When B19 MoRh (Pmma) is calculated with r²SCAN+SOC (remark: not checked against measurements; the phonons aren't converged; the lattice has imaginary phonons at 295 K in one or more functionals), the product ρλ of resistivity and mean free path (constant mean free path, along a) is 7.05 ×10⁻¹⁶ Ω m², the product ρλ of resistivity and mean free path (constant mean free path, along b) is 5.28 ×10⁻¹⁶ Ω m², the product ρλ of resistivity and mean free path (constant mean free path, along c) is 7.52 ×10⁻¹⁶ Ω m² and the product ρλ of resistivity and mean free path (constant mean free path, averaged over directions) is 6.46 ×10⁻¹⁶ Ω m².

We ran r²SCAN+SOC on Y$_5$Ge$_3$ (P6$_3$/mcm, no. 193) (DFT-r2SCAN optimised crystal structure) and found that its product ρλ of resistivity and mean free path (constant mean free path, along a) is 51.4 ×10⁻¹⁶ Ω m², its product ρλ of resistivity and mean free path (constant mean free path, along c) is 33.1 ×10⁻¹⁶ Ω m² and its product ρλ of resistivity and mean free path (constant mean free path, from the conductivity's mean over directions) is 43.4 ×10⁻¹⁶ Ω m².

When milotaite (PdSbSe) (DFT-r2SCAN optimised crystal structure) is calculated with DFT-PBEsol, the product ρλ of resistivity and mean free path (constant mean free path) is 23.6 ×10⁻¹⁶ Ω m².

When BaIn (Cmcm, no. 63) (relaxed using the r2SCAN functional, c the shortest axis and b the longest) is calculated with DFT-PBEsol, the product ρλ of resistivity and mean free path (constant mean free path, along a) is 46.5 ×10⁻¹⁶ Ω m², the product ρλ of resistivity and mean free path (constant mean free path, along b) is 54.7 ×10⁻¹⁶ Ω m², the product ρλ of resistivity and mean free path (constant mean free path, along c) is 54.6 ×10⁻¹⁶ Ω m² and the product ρλ of resistivity and mean free path (constant mean free path, from the conductivity's mean over directions) is 51.7 ×10⁻¹⁶ Ω m².

We ran DFT-PBEsol on CaRh2Ge2 (I4/mmm) (remark: not checked against measurements) and found that its product ρλ of resistivity and mean free path (constant mean free path, along a) is 21.3 ×10⁻¹⁶ Ω m², its product ρλ of resistivity and mean free path (constant mean free path, along c) is 13.5 ×10⁻¹⁶ Ω m² and its product ρλ of resistivity and mean free path (constant mean free path, averaged over directions) is 17.9 ×10⁻¹⁶ Ω m².

When SrNiSn$_3$ (I4mm, no. 107) (DFT-r2SCAN optimised crystal structure) is calculated with DFT-HSE06, the product ρλ of resistivity and mean free path (constant mean free path, along a) is 18.0 ×10⁻¹⁶ Ω m², the product ρλ of resistivity and mean free path (constant mean free path, along c) is 23.8 ×10⁻¹⁶ Ω m² and the product ρλ of resistivity and mean free path (constant mean free path, from the conductivity's mean over directions) is 19.6 ×10⁻¹⁶ Ω m².

When CrB-type scandium monosilicide (relaxed using the r2SCAN functional, c the shortest axis and b the longest) is calculated with DFT-PBEsol, the product ρλ of resistivity and mean free path (constant mean free path, along a) is 39.1 ×10⁻¹⁶ Ω m², the product ρλ of resistivity and mean free path (constant mean free path, along b) is 29.1 ×10⁻¹⁶ Ω m², the product ρλ of resistivity and mean free path (constant mean free path, along c) is 6.96 ×10⁻¹⁶ Ω m² and the product ρλ of resistivity and mean free path (constant mean free path, from the conductivity's mean over directions) is 14.7 ×10⁻¹⁶ Ω m².

When BaRu4Sb12 (Im-3) (r2SCAN structure) is calculated with LAK, the product ρλ of resistivity and mean free path (constant mean free path) is 61.1 ×10⁻¹⁶ Ω m².